r2SCAN+rVV10 run on Si₃As₄Te₁₂ (I-43d) finished: net magnetic moment = 0.0 μB per atom
r2SCAN+rVV10 run on Cd₃BeTe₄ (I-42m) finished: bulk modulus = 47 GPa
r²SCAN run on BaCaTh10P12 (P63/mmc) finished: shear modulus = 51 GPa, Young's modulus = 130 GPa
r²SCAN run on ThRuGaH₂ (P6₃/mmc), (10-12) surface finished: surface energy = 1.2 J/m²